compound	space group	functional	remark	energy of formation [eV/atom]
ErGdSn	P63/mmc	PBE+U	-	-0.57
GaAlO3	R-3	PW91	doubtful: it includes the strain energy of another functional's geometry	-2.44